Neutral Pd on the Ca site in Ca1 Pd1 Rh1 Y1 [F-43m] (pure-element reservoirs, 32-atom supercell) was studied in PBEsol, where its defect formation energy equals 0.68 eV.
Within PBEsol, a neutral Cs vacancy defect in Cs1 I3 Pb1 [Cmcm] (pure-element reservoirs, 30-atom supercell) is found to have a defect formation energy of 3.88 eV.
A neutral Cu vacancy defect in Cu1 Mn1 Se2 Tl1 [I-4m2] (pure-element reservoirs, 25-atom supercell) was studied in optB88-vdW (remark: not the ground state; doubtful: it includes the strain energy of another functional's geometry), where its defect formation energy equals -0.05 eV.
Within r2SCAN, a neutral N interstitial in TiW3N4 [Imm2] (32-atom cell, from the pure elements) is found to have a defect formation energy of 3.90 eV.
Within HSE06+D3(BJ), a neutral Te vacancy defect (site 1 of 2) in Ga2 In2 Se3 Te1 [P3m1] (pure-element reservoirs, 48-atom supercell) (remark: doubtful: it includes the strain energy of another functional's geometry) is found to have a defect formation energy of 2.90 eV.
A neutral In vacancy (site 3 of 3) in In3Al5N8 [Cm] (48-atom cell, from the pure elements) was studied in optB88-vdW (remark: doubtful: it includes the strain energy of another functional's geometry), where its defect formation energy equals 5.34 eV.
A neutral Mo vacancy defect in Mo1 Nb2 Ta1 W2 [Amm2] (pure-element reservoirs, 24-atom supercell) was studied in r2SCAN+SOC, where its defect formation energy equals 3.82 eV.
A neutral Co vacancy defect in B4 Co4 Ta1 Y1 [P4/mmm] (pure-element reservoirs, 40-atom supercell) was studied in r2SCAN+rVV10 (remark: doubtful: it includes the strain energy of another functional's geometry), where its defect formation energy equals 2.85 eV.
Neutral Ge on the Si site (site 2 of 5) in Ge1 Si7 [Pmma] (32-atom cell, Si-rich growth conditions) was studied in r2SCAN, where its defect formation energy equals -0.04 eV.
Within PET-OMat-S (machine-learned potential), a neutral Pb vacancy defect (site 3 of 3) in Pb3 S4 Sn1 [P2<sub>1</sub>/m] (pure-element reservoirs, 32-atom supercell) is found to have a defect formation energy of 1.35 eV.
Within PBEsol, a neutral S vacancy defect (site 1 of 7) in Bi2 Pb3 S6 [P-1] (pure-element reservoirs, 44-atom supercell) is found to have a defect formation energy of 2.02 eV.
A neutral Sn vacancy defect (site 2 of 2) in Pb5 Sn3 Te8 [Cmmm] (pure-element reservoirs, 32-atom supercell) was studied in optB88-vdW (remark: doubtful: it includes the strain energy of another functional's geometry), where its defect formation energy equals 1.67 eV.
A neutral Ba vacancy defect in Al2 Ba1 Sn2 [P4/nmm] (pure-element reservoirs, 30-atom supercell) was studied in SevenNet-0 (machine-learned potential) (remark: doubtful: it relaxed to a cell whose proportions differ from the given one's by over 8%), where its defect formation energy equals 2.24 eV.
Within PET-OMat-S (machine-learned potential), a neutral Hf vacancy defect (next to 4 C and 2 N) in C1 Hf1 N1 Zr1 [I-4m2] (pure-element reservoirs, 32-atom supercell) is found to have a defect formation energy of 5.89 eV.
Neutral Ta on the Al site in Al2 C4 Ta5 W1 [P-3m1] (pure-element reservoirs, 48-atom supercell) was studied in r2SCAN, where its defect formation energy equals 0.81 eV.
A neutral As vacancy defect in As1 Ba1 P1 Pd2 [I4/mmm] (pure-element reservoirs, 30-atom supercell) was studied in PBEsol, where its defect formation energy equals 2.26 eV.
Within PET-OMat-S (machine-learned potential), a neutral Al vacancy defect (site 1 of 3) in Al3 As3 Ga4 P4 [R3m] (pure-element reservoirs, 42-atom supercell) is found to have a defect formation energy of 4.69 eV.
Within PET-OMat-S (machine-learned potential), a neutral Al vacancy in Pd3Au2Al [C2/m] (36-atom cell, from the pure elements) is found to have a defect formation energy of 3.02 eV.
A neutral Pt vacancy defect in Ge4 Pd5 Pt4 [P-1] (pure-element reservoirs, 26-atom supercell) was studied in MS2 (remark: doubtful: it includes the strain energy of another functional's geometry), where its defect formation energy equals 1.00 eV.
Neutral Pt on the Co site in Co1 Mn6 Pt1 [P4/mmm] (pure-element reservoirs, 32-atom supercell) was studied in PBEsol (remark: doubtful), where its defect formation energy equals -0.41 eV.
A neutral V vacancy (9-fold site) in V3Te2 [I4/mmm] (25-atom cell, Te-rich) was studied in vdW-DF2 (remark: doubtful: it includes the strain energy of another functional's geometry), where its defect formation energy equals 1.03 eV.
Within r2SCAN+SOC, neutral Zr on the Hf site (next to 3 C and 3 N) in C1 Hf3 N3 Zr3 [Cm] (pure-element reservoirs, 30-atom supercell) (remark: doubtful: it includes the strain energy of another functional's geometry) is found to have a defect formation energy of 0.03 eV.
Within HSE06, a neutral O vacancy defect (site 6 of 8) in Ge1 O16 Si1 Sn12 [P3m1] (pure-element reservoirs, 30-atom supercell) (remark: doubtful: it includes the strain energy of another functional's geometry) is found to have a defect formation energy of 3.64 eV.
Within rMS-RPBEl, a neutral Sn vacancy defect in Cs2 O3 Sn2 [R-3m] (pure-element reservoirs, 28-atom supercell) (remark: doubtful: it includes the strain energy of another functional's geometry) is found to have a defect formation energy of 3.53 eV.
Within PBEsol, a neutral Au vacancy (site 2 of 5) in TiAu9 [C2/m] (30-atom cell, Au-rich) is found to have a defect formation energy of 0.72 eV.
Within PBEsol, a neutral P vacancy defect (site 6 of 6) in Al2 Ga1 In3 P6 [Cm] (pure-element reservoirs, 36-atom supercell) (remark: doubtful) is found to have a defect formation energy of 2.73 eV.
Within HSE06, a neutral Pd vacancy defect in Ba4 I2 Pd1 Se1 [P2/m] (pure-element reservoirs, 32-atom supercell) (remark: doubtful: it includes the strain energy of another functional's geometry) is found to have a defect formation energy of 1.76 eV.
Within PBEsol, neutral Cd on the Zn site (next to 1 S and 3 Se) in Cd1 S3 Se1 Zn3 [P3m1] (pure-element reservoirs, 32-atom supercell) is found to have a defect formation energy of 0.55 eV.
Within r2SCAN+SOC, neutral Ir on the Zn site in Ir1 Sr2 Zn1 [R3m] (pure-element reservoirs, 28-atom supercell) (remark: doubtful: it includes the strain energy of another functional's geometry) is found to have a defect formation energy of 0.01 eV.
Within HSE06, a neutral Al vacancy (next to 5 Al, 8 Fe and 1 Ta) in TaFe4Al3 [P4/mmm] (32-atom cell, from the pure elements) (remark: doubtful: it includes the strain energy of another functional's geometry) is found to have a defect formation energy of 1.83 eV.
Within r2SCAN, a neutral Al vacancy (next to 7 Al, 6 Cu and 1 Zr) in ZrCu5Al7 [C2] (26-atom cell, from the pure elements) is found to have a defect formation energy of 1.77 eV.
Within HSE06, a neutral F vacancy defect (3-fold site) in Cs2 F5 O1 Sb1 [I4mm] (pure-element reservoirs, 36-atom supercell) (remark: doubtful: it includes the strain energy of another functional's geometry) is found to have a defect formation energy of 4.34 eV.